DFT results

| crystal | system | method | remark | result |
|---|---|---|---|---|
| Mo(EtCp) adsorbed on Mo(110) | - | RPBE//rev-vdW-DF2 | the same calculation in rev-vdW-DF2 missed its lab check | ΔEf (vs. Mo(s), CH4(g), H2(g)) 8.23 eV |
| amorphous oxide with a metal composition of In:Ga:Zn = 1:4:1 | O atom (bonded to 2 Ga and 1 Zn at 1.80 to 1.97 Å), non-defective cell, melt-quench realization 2 | DFT (r2SCAN) | such values missed their lab check; a learned potential made the glass | oxygen-17 quadrupolar coupling C_Q 5.16 MHz; ηQ 0.83 |
| bixbyite In2O3 | S(O) center, N↑ − N↓ equivalent to 0 μB at q = +2 and 1 μB at q = +1 | hybrid DFT (HSE06) | one charge is never the lowest (negative U); from an extrapolated curve; such barriers missed their lab check, and real ones can be far lower | Marcus electron-capture barrier, q = +2 0.31 eV |
| H interstitial defect in amorphous InGaZnO4, cooling rate = 270 K/ps | charge -1, hydroxyl O bonded to In at 2.22 and 2.24 Å and Zn at 2.24 Å, next O at 2.32 Å from H | DFT (r2SCAN) | a learned potential made the glass; this method's wavenumbers just missed their lab check | harmonic O–H bond-stretching wavenumber 3726 cm^-1; length of the O–H bond 0.967 Å; QB(H) 0.57 e |